Cu2Al2S2TeSe (Pm) by HSE => ΔE_mix vs. Ama2 CuAlSTe and Ama2 CuAlSSe 3.487 meV/atom